Simulation summary

We ran HSE06 hybrid DFT on RuCo5 (space group P-3m1) and found that its density of states N(E) averaged over approximately E_F ± 0.4 eV is 0.290 states/eV per atom, its spin polarisation near the Fermi level is 15.93 % and its max. atomic spin moment m_s is 2.279 μ_B.
When Se at the S position (SeS) (next to 1 Ag and 3 Ni) in rhombohedral Ni6AgS8 (space group R-3, no. 148) (site fraction 1/16) is calculated with r2SCAN meta-GGA, the density of states N(E) averaged over approximately E_F ± 0.4 eV is 0.530 states/eV per atom.
When orthorhombic Sc2S3 (010) (space group Fddd, no. 70) (7.7 Å thick layer) is calculated with HISS (remark: doubtful: it includes the strain energy of another functional's geometry), the surface energy per unit area is 0.56 J/m^2.
We ran DFT (PBEsol) on tetragonal MnFe5Ni4 (110) (space group P4mm, no. 99) (5.2 Å thick layer) and found that its work function is 4.64 eV.
When Ti2Ni3Si4 (space group P-3m1) is calculated with DFT-LDA, the density of states N(E) averaged over approximately E_F ± 0.4 eV is 0.427 states/eV per atom.
We ran DFT (PBEsol) on orthorhombic Cu12Ga3Ge (space group Fmm2, no. 42) and found that its density of states N(E) averaged over approximately E_F ± 0.4 eV is 0.300 states/eV per atom.
We ran SevenNet-l3i5 (machine-learned potential) on CoPt2Ge4 (space group C2/m) and found that its atomic volume is 16.3 A^3/atom.
We ran r2SCAN meta-GGA on TiPd2Zn3 (space group P4mm) and found that its density of states N(E) averaged over approximately E_F ± 0.2 eV is 0.444 states/eV per atom, its spin polarisation near the Fermi level is -0.40 % and its max. atomic spin moment m_s is 0.527 μ_B.